Within r²SCAN, the V_Ca⁰ defect in Ca₂LaAlN (calcium lanthanum aluminum nitride) (P4/mmm) (supercell size: 30 atoms) is found to have a DOS within ~0.4 eV of EF of 0.710 states/eV per atom.